Computed values

- ordered Hg0.25Zn0.75S in Pmn21, B substituting for Zn (site 1 of 2), with 8.33% boron: DFT-r2SCAN length of lattice vector a 7.853 Å, b 6.620 Å, lattice parameter c 6.332 Å, average distance from the impurity site to the 4 nearest atoms 1.970 Å, relative variation of the volume per atom -2.006 %
- GaIn2Sr4, (10-11) film, ~14 Å thick, indexed on the ordered crystal's axes, outermost Sr replaced by Ca: optB88-vdW work function φ 2.4 eV
- 4H-NbSe2 in P-6m2, Ag substituting for Nb (site 3 of 3), 1 in 12: GFN1-xTB (tight binding) DOS near E_F (about ±0.4 eV) 1.067 states/eV per atom
- Ga2Y3Zn in P-3m1: DFT-r2SCAN DOS near E_F (about ±0.4 eV) 0.513 states/eV per atom
- Mg2Cd3STe4 in Cm, Sb substituting for Mg, 1 in 6: DFT (LDA) total magnetization of the cell 0.981 Bohr magnetons, maximum spin magnetic moment on a single atom 0.242 Bohr magnetons
- Cl6LaNa3 in R-3, (11-20) surface, d_slab = 3.5 Å: DFT-PBEsol conduction band minimum below the vacuum level 2.6 eV
- ordered Hf0.75Zr0.25O2 in I-42m, Sc substituting for Zr, site fraction 1/5: DFT-r2SCAN substitutional energy 2.9 eV
- Se6Ti2Zr, neutral Ti monovacancy in a sheet, 27-atom supercell: DFT-HSE06 calculated width of the largest electronic gap close to E_F 1.258 eV, calculated energy of the lowest unoccupied state relative to the highest occupied state 1.258 eV
- tetragonal pentavanadium trisilicide, (101) surface, d_slab = 8.4 Å: DFT-PBEsol surface formation energy 2.6 J/m^2
- Ca2La3Ir2 in C2/m, (110) surface, 3.7 Å film: SevenNet-0 (machine-learned potential) surface formation energy 0.6 J/m^2
- zinc(II) selenide (ZnSe), Fe substituting for Zn, site fraction 1/27: DFT (LDA) total magnetization of the cell 4 Bohr magnetons, maximum spin magnetic moment on a single atom 3.450 Bohr magnetons
- CdF4Ni in Cmmm, (010) surface, d_slab = 10.4 Å: DFT-r2SCAN ionization potential 6.9 eV
- Rb2VCl5Br in I4mm, neutral V interstitial, 36-atom cell: r2SCAN+D3(BJ) degree of spin polarisation around E_F 99.86 %, total magnetization of the cell 9 Bohr magnetons
- AgPd2Sn2 in P-3m1, (10-10) surface, d_slab = 11.8 Å: DFT-PBEsol DOS near E_F (about ±0.2 eV) 0.403 states/eV per atom
- Ca2Ni11PdTa2 in I4/mmm: MACE-MPA-0 (machine-learned potential) cell volume per atom 14 Å³ per atom
- Zr3Si2Ge in C2/c: DFT (LDA) DOS near E_F (about ±0.4 eV) 0.362 states/eV per atom
- VMo3Ge8 in Immm: PET-OMAD-S (machine-learned potential) arithmetic mean of the Voigt and Reuss shear moduli 120.8 GPa, Hill-averaged Young's modulus 290.2 GPa, highest Gamma-point phonon wavenumber of the calculated cell 263.2 1/cm, E_mix (ref. MoGe2 and VGe2, both I4/mmm) -0.871 meV per atom, Poisson's ratio ν_H in the Hill approximation 0.201, v_L (polycrystal) 6.100 km/s
- CuAuO2 in P63/mmc, S substituting for O, 1 in 16: DFT-PBEsol (remark: doubtful) substitutional energy 1.3 eV
- Be3Mg3NiO8 in C2/m: DFT-PBEsol cell volume per atom 8 Å³ per atom
- protactinium tetrachloride (PaCl4) in I41/amd, (001) surface, d_slab = 13.1 Å: DFT-HSE06 ionization potential 6.0 eV
- AgFe5Ge2 in Pn-3m, distant pair: DFT-r2SCAN (remark: doubtful) pair interaction energy (negative = attractive) 0.818 eV
- La2H5 in I41/amd, (110) surface, 5.8 Å film: DFT (LDA) DOS near E_F (about ±0.2 eV) 0.346 states/eV per atom
- BaMn2PAs in I4mm, Ge substituting for As, 1 in 5: DFT-r2SCAN (remark: doubtful: the cells may be in different spin or electronic states, so their differences needn't come from the stated change) DOS near E_F (about ±0.4 eV) 0.748 states/eV per atom
- Al5InP4Sb2 in P3m1, neutral Al-on-Sb antisite defect (next to 1 Al and 3 In), 48-atom host supercell, chemical potentials taken from the elemental phases: DFT-HSE06 (remark: doubtful: it includes the strain energy of another functional's geometry) E_form 0.6 eV